PBEsol gives the (10-11) surface of AlB2-type MgB2 (P6/mmm) (12.7 Å film) a surface energy of 1.99 J/m².
r2SCAN+rVV10 gives the (11-20) surface of HgZn2Se2Te (P3m1) (6.3 Å film) a surface energy of 0.40 J/m².
PBEsol gives the (010) surface of α-HGaO2 (Pnma) (5.9 Å film) a surface energy of 1.12 J/m².
r2SCAN+D3(BJ)-ATM predicts that a (11-20) slab of C2ScSe2Y3 (P3m1) (9.1 Å thick) (remark: doubtful: it includes the strain energy of another functional's geometry) has a surface energy of 1.57 J/m².
vdW-DF3-opt1 gives a (110) slab of AuPt3 (P4/mmm) (7.9 Å thick) (remark: doubtful: it includes the strain energy of another functional's geometry) a surface energy of 2.02 J/m².
WC gives a (11-20) slab of BaSeSrTe (R3m) (11.6 Å thick) (remark: doubtful: it includes the strain energy of another functional's geometry) a surface energy of 0.62 J/m².
PBEsol gives the (001) surface of EuMoO4 (I41/a) (11.5 Å film) a surface energy of 0.54 J/m².
HSE06 gives a (110) slab of BaIr8P4 (I4/m) (7.3 Å thick) (remark: doubtful: it includes the strain energy of another functional's geometry) a surface energy of 1.94 J/m².
PET-MAD-S 1.6 (machine-learned potential) predicts that the (10-11) surface of Sn2Se3 (R-3c) (8.7 Å film) has a surface energy of 0.25 J/m².
r2SCAN gives a (11-20) slab of AgCuIn2Ni2 (P3m1) (8.7 Å thick) a surface energy of 0.99 J/m².
PBEsol gives a (010) slab of ordered InP0.8Sb0.2 (Imm2) (10.6 Å thick) a surface energy of 0.64 J/m².
PBEsol gives the (001) surface of Sc6Ru5Ag (Immm) (13.5 Å film) a surface energy of 2.18 J/m².
LDA predicts that the (100) surface of V7Sn (I4/mmm) (6.4 Å film) (remark: doubtful: it includes the strain energy of another functional's geometry) has a surface energy of 2.54 J/m².
PBEsol gives the (11-20) surface of Ca4Ag2ZnGa (R-3m) (12.8 Å film) a surface energy of 0.75 J/m².
MACE-MPA-0 (machine-learned potential) gives a (100) slab of Mg4Sn3 (Immm) (4.9 Å thick) a surface energy of 0.56 J/m².
r2SCAN+rVV10 predicts that the (001) surface of ScZrGe (P4/nmm) (15.0 Å film) (remark: doubtful: it includes the strain energy of another functional's geometry) has a surface energy of 1.16 J/m².
PBEsol gives a (100) slab of CoLa3 (Pnma) (10.4 Å thick) a surface energy of 1.02 J/m².
r2SCAN predicts that a (10-11) slab of AgPd2Sn4 (R-3m) (7.5 Å thick) has a surface energy of 0.66 J/m².
MACE-MPA-0 (machine-learned potential) gives a (11-20) slab of O2ScY (R-3m) (10.6 Å thick) a surface energy of 0.77 J/m².
rev-vdW-DF2 predicts that a (100) slab of Ag2CuSbSe4 (I-42m) (14.3 Å thick) (remark: doubtful: it includes the strain energy of another functional's geometry) has a surface energy of 0.48 J/m².
EAM (force field) predicts that a (001) slab of AlNi8 (I4/mmm) (3.5 Å thick) has a surface energy of 2.08 J/m².
LDA gives the (010) surface of Ta2Co3Cu3 (Cm) (5.4 Å film) (remark: doubtful: it includes the strain energy of another functional's geometry) a surface energy of 3.24 J/m².
r2SCAN gives the (10-10) surface of Ta4W2Mo3 (P-3m1) (11.7 Å film) a surface energy of 3.39 J/m².
PBEsol gives a (100) slab of F6LiV (C2/m) (11.3 Å thick) a surface energy of 0.08 J/m².
HSE06 gives a (10-10) slab of Al5Si (P-62m) (12.7 Å thick) (remark: doubtful: it includes the strain energy of another functional's geometry) a surface energy of 1.01 J/m².
PBEsol gives a (10-10) slab of CrNTa (P31m) (8.7 Å thick) a surface energy of 2.78 J/m².
vdW-DF3-opt2 predicts that a (001) slab of RhTa (Pmma) (14.3 Å thick) (remark: doubtful: it includes the strain energy of another functional's geometry) has a surface energy of 2.71 J/m².
HSE03+SOC predicts that a (110) slab of CuIr2Sc3 (P4/mmm) (8.9 Å thick) (remark: doubtful: it includes the strain energy of another functional's geometry) has a surface energy of 1.71 J/m².
r2SCAN+rVV10 gives a (100) slab of NiBi (nickel bismuthide) (Cmcm) (9.2 Å thick) a surface energy of 0.97 J/m².
r2SCAN predicts that a (010) slab of MnN3SrZr (P21/m) (9.9 Å thick) (remark: doubtful) has a surface energy of 1.47 J/m².
r2SCAN+D4 predicts that the (010) surface of Cd3SSeTe (Cc) (3.8 Å film) has a surface energy of 0.34 J/m².
PBEsol gives a (10-10) slab of As2Ga3Sb (P31m) (6.2 Å thick) a surface energy of 0.57 J/m².